DFT results

Calculations on a crystal of silicon grown at 1200 °C with gallium impurities at a density of 10^20.36 cm⁻³ with HSE (25% exact exchange in Si, 33% in Ge) defect energies with mass action yield a log₁₀(p/cm⁻³) of 20.36 and a μ − μ_sat of 0.185 eV.
Calculations on the 4H polytype of SiC containing 10^19.9 Al dopant atoms/cm³ after growth at 2000 °C with anion share 0.7 with our DFT code (r2SCAN) yield a log₁₀(p/cm⁻³) of 19.25, a log₁₀(compensating charge density/cm⁻³) of 15.17 and a μ − μ_sat of -0.521 eV.
With VASP (PBEsol), we obtain for GaAs doped to 10^18.35 cm⁻³ with beryllium, grown at 575 °C in 10^−0.5 bar of hydrogen with the anion chemical potential a fraction 0.65 of the way from the anion-poor to the anion-rich limit, and subsequently annealed at 575 °C a log₁₀(p/cm⁻³) of 18.35, an acceptor ionisation energy of 0.0202 eV, a log₁₀(compensating charge density/cm⁻³) of 12.49, a log₁₀ solid solubility (cm⁻³) of 20.62 and a μ − μ_sat of -0.834 eV.
Calculations on GaAs (dopant: Zn, doping density: 10^17.05/cm³, growth: 800 °C at anion share 0.15) with VASP (PBEsol) yield a log₁₀(p/cm⁻³) of 17.15, a log₁₀(compensating charge density/cm⁻³) of 12.13, a log₁₀ solid solubility (cm⁻³) of 20.26 and a μ − μ_sat of -1.05 eV.
Calculations on CuI, doped with 10^17 cm⁻³ Na, grown at 200 °C with anion share 0.77 with HSE (33% exact exchange) defect energies in mass action yield a log₁₀(p/cm⁻³) of 19.94, a log₁₀ solid solubility (cm⁻³) of 12.23 and a μ − μ_sat of 0.448 eV.
Calculations on SnSe (dopant: Ag, doping density: 10^19.04/cm³, growth: 300 °C at anion share 1) with VASP (PBEsol) yield a log₁₀(p/cm⁻³) of 19.56, an acceptor ionisation energy of 0.00487 eV, a log₁₀(compensating charge density/cm⁻³) of 13.38 and a μ − μ_sat of -0.0129 eV.
Calculations on niobium-doped MoS2 containing 45 mol% WS2, with a dopant concentration of 10^20.7 cm⁻³, grown at 900 °C and anion share 0.4 with VASP (PBEsol with hybrid band edges) yield a log₁₀(p/cm⁻³) of 20.70, an acceptor ionisation energy of 0.181 eV, a log₁₀ solid solubility (cm⁻³) of 20.28 and a μ − μ_sat of 0.431 eV.
Calculations on ZnTe doped to 10^17.25 cm⁻³ with phosphorus, grown at 1000 °C in 10^0 bar of hydrogen with the anion chemical potential a fraction 0.75 of the way from the anion-poor to the anion-rich limit, and subsequently annealed at 400 °C with VASP (PBEsol with hybrid band edges) yield a log₁₀(p/cm⁻³) of 17.71, an acceptor ionisation energy of 0.0447 eV, a log₁₀(compensating charge density/cm⁻³) of 14.26 and a μ − μ_sat of -0.689 eV.